At the r²SCAN ΔSCF on r²SCAN+rVV10 geometries level, a W atom (in F4W; bonded to 4 F, and to 2 O of the surface) of the adsorbed product of the step WF5* → WF4* + F* (earlier: WF6 dissociates at its bond to F) on clean wz-ZnO(10-10) surface (coverage 0.75 per nm²) (remark: its lab check passed, but had no case like this; its calibration, in a metal, may not carry over; the product may have lower forms; less sure, as electrons probably drifted into a level that the hole pulls down; functionals disagree widely; less sure for a transition metal in a compound) shows a core-level W 4f7/2 binding energy (from the vacuum level of the adsorbate-free surface, calibrated to one measured line) of 41.45 eV. According to r²SCAN+rVV10 on rev-vdW-DF2 geometries, an ordered monolayer of the phosphonic acid C12H27O3P (R-PO(OH)2 → RPO3H* + ½ H2, R = dodecyl) on adsorbate-free ZrN(100) (4.77 molecules per nm², 1 per cell) (remark: this kind of calculation missed its lab check; such changes were mostly too negative) has a change in work function on coating of 0.31 eV. According to optB88-vdW//rev-vdW-DF2, the AlI3/IrAl(110) adsorption system (Al/Ir-terminated, 2.9 PF3/nm² preadsorbed) (1.02 nm² cell) (remark: the same calculation in rev-vdW-DF2 missed its lab check on clean surfaces; an adsorbed state may be short-lived) has an adsorption energy (negative if bound) of -2.71 eV. According to transition-state theory on HSE06-D3(BJ)//r²SCAN+rVV10, the reaction Si-H* + AlMeCl2 → Si-AlCl2* + CH4 (ligand exchange on a hydrogen-ended surface) on H-terminated Si(100)-(2×1) with one H per dimer atom (1.18 nm² cell) (remark: not checked against measurements) has a log10 of the rate of crossing the barrier in s⁻¹ (from the gas at 1 Torr, per free site, 100 °C) of -6.8, a log10 of the rate of crossing the barrier in s⁻¹ (from the gas at 1 Torr, per free site, 200 °C) of -5.1, a log10 of the rate of crossing the barrier in s⁻¹ (from the gas at 1 Torr, per free site, 300 °C) of -4.0, a log10 of the rate of crossing the barrier in s⁻¹ (from the gas at 1 Torr, per free site, 400 °C) of -3.2, a log10 of the rate constant of crossing the barrier in s⁻¹ (from the adsorbed state, 100 °C) of -5.4 and a log10 of the rate constant of crossing the barrier in s⁻¹ (from the adsorbed state, 200 °C) of -1.6. At the r²SCAN+rVV10 level, an N atom (in C8H24N4Ta; bonded to 2 C and Ta, and to Hf of the surface; one of 2 alike) of the adsorbed product of the step O-H* + Ta(NMe2)5 → O-Ta(NMe2)4* + HNMe2 on hydroxylated monoclinic HfO2(001), with 7.6 bridging OH per nm² (coverage 0.95 per nm²) (remark: the product may have lower forms) shows a shortest bond length N-C of 1.46 Å, a longest bond length N-C of 1.47 Å, a bond length N-Ta of 2.36 Å, a bond length N-Hf (to the surface) of 2.32 Å and a height above the adsorbate-free surface's top heavy atom of 1.2 Å. According to DFT-HSE06, a substitutional Ir impurity at the Cd site in zinc-blende CdS has a zero phonon line (electron capture at charge +1) of 1.12 eV, a relaxation energy (electron capture at charge +1) of 0.45 eV, a mean phonon energy (electron capture at charge +1) of 34 meV, a lower bound on the Huang Rhys factor (electron capture at charge +1) of 13.1, a classical barrier to nonradiative capture (electron capture at charge +1) of 0.25 eV and an emission peak if radiative (electron capture at charge +1) of 0.67 eV. At the transition-state theory with Eckart tunneling on PBE0-D3(BJ)//ωB97X-D3(BJ) level, the gas-phase abstraction VOCl3 + CH3 → VOCl2 + CH3Cl (remark: not checked against measurements) shows a log10 of the rate constant in cm³ molecule⁻¹ s⁻¹ (100 °C, high-pressure limit) of -12.7, a log10 of the rate constant in cm³ molecule⁻¹ s⁻¹ (200 °C, high-pressure limit) of -12.6, a log10 of the rate constant in cm³ molecule⁻¹ s⁻¹ (300 °C, high-pressure limit) of -12.5 and a log10 of the rate constant in cm³ molecule⁻¹ s⁻¹ (400 °C, high-pressure limit) of -12.4. According to HSE06 on r²SCAN geometries, Ag migration by the vacancy mechanism in ZrC in Fm-3m (on C's site, paired with a vacancy of C) (remark: not checked against measurements; a hybrid on so coarse a k-mesh is unreliable in a metal; activation energies built on it missed their lab check) has a migration barrier (in all three dimensions) of 3.32 eV.